Simulation summary

When PdCo₈ (space group I4/mmm, tetragonal) ((001) plane strained biaxially by +3%) is calculated with SevenNet-0 (machine-learned potential), the energy relative to the unstrained structure is 9.618 meV/atom and the average in-plane stress (tensile positive) is 4.210 GPa.